Simulation summary

[r2SCAN+rVV10] Pm-3m TaIr3(100) on Pnma CaZrO3(010) (remark: this method failed a lab check: work of separation): W_sep = 2.97 J m⁻²
[r2SCAN+rVV10] hexagonal Ti(0001) on top of cubic CdSe(110) (remark: this method failed a lab check: work of separation): W_sep = 2.34 J m⁻²
[r2SCAN+rVV10] interface between NiAl(110) and Al2O3(11−20) (corundum structure) (remark: this method failed a lab check: a work of adhesion's change between two substrates): W_sep = 1.42 J m⁻², work of adhesion W_ad (at most 2γ_metal) = 1.42 J m⁻², contact angle = 107 deg
[r2SCAN+rVV10] rock-salt MgO(100) on top of tetragonal AlGaAs2(100) [zincblende (110)]: W_sep = 0.535 J m⁻², minimum distance across the interface d_min = 1.88 Å, interface dipole Δ = -2.32 eV
[r2SCAN+rVV10] monoclinic V2O5(001) on top of orthorhombic CrSBr(001): W_sep = 0.160 J m⁻², minimum distance across the interface d_min = 3.06 Å, interface dipole Δ = 0.898 eV
[r2SCAN+rVV10] Ru(0001) on ZnWO4(010) (wolframite structure) (remark: this method failed a lab check: a work of adhesion's change between two substrates): W_sep = 1.43 J m⁻², work of adhesion W_ad (at most 2γ_metal) = 1.43 J m⁻², contact angle = 124 deg
[r2SCAN+rVV10] Pu2C3-type Y2C3(100) on top of cubic BaO(100) (remark: this method failed a lab check: work of separation): W_sep = 0.937 J m⁻²
[r2SCAN+rVV10] hexagonal ScB2(0001) on top of cubic ZrMo2(111): W_sep = 8.01 J m⁻², minimum distance across the interface d_min = 2.37 Å, CPD = 2.30 eV